DFT results

r2SCAN gives Cd₂AgZn in Pm, #6 a lowest optical phonon at the zone centre (negative if imaginary) of 48.25 cm⁻¹.
PBEsol predicts that ScWO4 in Cmmm (on the lattice of DyWO4) (remark: without LO-TO splitting) has a highest zone-center phonon of 645 cm-1.